formula; theory; remark; thermochemical threshold at 0 K [eV]
the gas-phase dissociative ionization e⁻ + SbCl2(OMe) → SbCl(OMe)⁺ + Cl + 2 e⁻; ωB97M-V//ωB97X-D3(BJ); not checked against measurements; 11.17